We ran TM on Sr₄PtPd₅P₆ (Immm) and found that its N(E) within ~0.4 eV of E_F is 0.369 states/eV per atom.